Computed values

r2SCAN+rVV10 run on Si3N4 (amorphous, 4.3 NH2 + 4.3 NH per nm²), surface N atom (bonded to 2 Si, and to Si of the adsorbate; 1.0 Å below the adsorbate-free surface's top heavy atom) beside the adsorbed product of the step N-H* + SiMe3(NMe2) → N-SiMe3* + HNMe2, coverage 0.86 × 10¹⁴ cm⁻² (remark: one small patch, and a learned potential made the glass; the surface is metastable, as it has a lower form; the product may have lower forms) finished: d_min(N–Si) = 1.74 Å, d_max(N–Si) = 1.76 Å, N–Si bond length to the adsorbate = 1.72 Å
r2SCAN+rVV10 run on bare Cu(111), N atom (bonded to 3 Si, and to Cu of the surface) of intact adsorbed trisilylamine, coverage 1.14 per nm² finished: d_min(N–Si) = 1.76 Å, d_max(N–Si) = 1.77 Å, distance from adsorbate N to the bonded surface Cu atom = 2.34 Å, height h above the top non-H atom of the adsorbate-free slab = 2.3 Å